First-principles data

| formula | symmetry | case | method | result |
|---|---|---|---|---|
| orthorhombic antimony selenide | - | Cr at an interstitial site | HSE06 | d_min(Cr–Se), q = +3 2.51 Å; d_min(Cr–Se), q = +2 2.51 Å; d_min(Cr–Se), q = 0 2.47 Å; d_min(Cr–Se), q = -1 2.42 Å; d_min(Cr–Se), q = -3 2.43 Å; d_min(Cr–Se), q = -4 2.47 Å |
| γ-indium monoselenide | R3m | Cr at an interstitial site | DD-RSH-CAM | d_min(Cr–Se), q = +2 2.68 Å; d_min(Cr–Se), q = +1 2.76 Å |